Q: What does HSE06 give for CdLa2MnO6 in #146 (R3 order with 43% unlike pairs)?
A: The formation energy is -2.5 eV atom⁻¹.

Q: What does LDA give for MgAg2SiS2Se2 in #5?
A: The formation energy is -0.6 eV atom⁻¹.

Q: What does HSE06 give for SrMg2Ta2O8 in #160?
A: The formation energy is -2.7 eV atom⁻¹.

Q: What does HSE06 give for Ba2Pt6Si in #12 (remark: doubtful: it includes the strain energy of another functional's geometry)?
A: The formation energy is -0.7 eV atom⁻¹.

Q: What does r²SCAN give for MgVO3 in #63?
A: The formation energy is -2.9 eV atom⁻¹.

Q: What does mBEEF give for LaAgS in P4/nmm?
A: The formation energy is -1.2 eV atom⁻¹.

Task: estimate the HSE06 result for Ca3ScAu4 in #123 (remark: doubtful: it includes the strain energy of another functional's geometry).
Answer: formation energy -0.7 eV atom⁻¹

Q: What does PBEsol give for MoInO2 in #166?
A: The formation energy is -1.4 eV atom⁻¹.

Task: estimate the PET-OMAD-S (machine-learned potential) result for AlGaSe2Te in #160 (remark: doubtful: it includes the strain energy of another functional's geometry).
Answer: formation energy -0.5 eV atom⁻¹

Task: estimate the PET-OMat-S (machine-learned potential) result for NbW4Mo5 in #123.
Answer: formation energy 0.0 eV atom⁻¹

Q: What does LDA give for Y3Lu3Ta2O14 in #5 (remark: doubtful: it includes the strain energy of another functional's geometry)?
A: The formation energy is -3.7 eV atom⁻¹.

Q: What does SCAN give for AgZnSbO4 in #82 (remark: doubtful: it includes the strain energy of another functional's geometry)?
A: The formation energy is -1.1 eV atom⁻¹.

Task: estimate the PET-MAD-S 1.6 (machine-learned potential) result for Hg3Cd5S7Se in #156.
Answer: formation energy -0.6 eV atom⁻¹

Task: estimate the PET-OMat-S (machine-learned potential) result for AgYS2 in #38.
Answer: formation energy -1.3 eV atom⁻¹

Q: What does r²SCAN give for ZrNbGa4 in P6/mmm?
A: The formation energy is -0.3 eV atom⁻¹.

Q: What does PET-MAD-S 1.6 (machine-learned potential) give for PtAgF6 in #148?
A: The formation energy is -1.5 eV atom⁻¹.

Q: What does LDA give for NiTa2O6 in #65 (remark: not the ground state; doubtful: it includes the strain energy of another functional's geometry)?
A: The formation energy is -2.8 eV atom⁻¹.

Task: estimate the PET-MAD-S 1.6 (machine-learned potential) result for ZrTiSn2Se2 in #99.
Answer: formation energy -0.8 eV atom⁻¹

Q: What does PBEsol give for CsVAs2Se7 in C2?
A: The formation energy is -0.3 eV atom⁻¹.

Q: What does HSE06 give for MgAlB4 in #191 (remark: doubtful: it includes the strain energy of another functional's geometry)?
A: The formation energy is -0.2 eV atom⁻¹.

Task: estimate the RPA@r2SCAN result for Ta3B4 in #71.
Answer: formation energy -0.8 eV atom⁻¹

Task: estimate the r²SCAN result for USb in Pm-3m.
Answer: formation energy -0.6 eV atom⁻¹
In experiments on USb (Fm-3m), the formation enthalpy is -138.5 kJ/mol (298.15 K, direct reaction calorimetry).

Task: estimate the r2SCAN+D3(BJ) result for C4H12CuN2O6 in #15.
Answer: formation energy -0.7 eV atom⁻¹

Q: What does PBEsol give for Zr3PtPdNiAl3 in #190?
A: The formation energy is -0.8 eV atom⁻¹.